Calculations on Ge-site In (In_Ge) in MgGePb2N4 (I-4) (1 of 4 replaced) with PET-OMat-S (machine-learned potential) yield a substitution energy of 0.83 eV.

With DFT-PBEsol, we obtain for CSi7 (P1) (-0.75% biaxial strain in the (001) plane, indexed on the ordered cell) a density of states within about 0.4 eV of the Fermi level of 0.092 states/eV per atom.

With SevenNet-0 (machine-learned potential), we obtain for the (001) surface of ZrSi2 (Cmcm) (7.3 Å film) a surface energy of 1.72 J/m².

With DFT (LDA), we obtain for O-site N (N_O) (next to 1 Pd) in strontium palladium oxide (Sr2PdO3) (Immm) (1 of 15 replaced) (remark: doubtful: the moment doesn't fit the electron count, so bands are partly filled on this k-mesh) a net spin moment of the cell of 1.138 μB and a largest spin moment on one atom of 0.566 μB.

Calculations on BaSrHfTiO6 (Pmmm) with vdW-DF-cx yield a hole mass (harmonic mean over directions) of 1.213 m_e.

Calculations on a two-dimensional structure of SnGeS4 with LAK yield an electron affinity of 4.36 eV.

Calculations on a two-dimensional structure of Bi2Sb2SeTeS4 with DFT-PBE yield a mean distance to the nearest neighbour of 2.751 Å, a height between the outermost atoms of 7.112 Å, a lattice constant a of 4.078 Å, a lattice constant b of 7.069 Å, a mean distance from Te to its 3 nearest neighbours of 3.011 Å and a mean distance from S to its 3 nearest neighbours of 2.777 Å.

Calculations on Zr2Sn2S5Se3 (Cm) with hybrid DFT (HSE06) yield a theoretical widest gap near the Fermi level of 0.694 eV and a theoretical gap between filled and empty levels of 0.694 eV.

With optB88-vdW, we obtain for the (100) face of lanthanum iridium germanide (LaIrGe3) (I4mm) (t_film = 4.4 Å) (remark: doubtful: it includes the strain energy of another functional's geometry) a surface energy of 1.03 J/m².

Calculations on the FeSi-type RuGe (001) surface (t_film = 4.8 Å) with DFT (LDA) yield a work function of 4.98 eV.

With PBE+D4, we obtain for BaCa2NBi (P4/mmm) (remark: doubtful) a shear modulus (Hill average) of 34.99 GPa, a Young's modulus (Hill average) of 84.10 GPa, a Poisson's ratio (Hill average) of 0.202, a longitudinal speed of sound in a polycrystal of 4.214 km/s, a transverse speed of sound in a polycrystal of 2.576 km/s and an elastic Debye temperature of 279.7 K.

Calculations on a neutral Br-site vacancy (V_Br) in Hg2PBr (R3m) (28 atoms per supercell) with DFT-PBE yield a density of states within about 0.4 eV of the Fermi level of 0.172 states/eV per atom.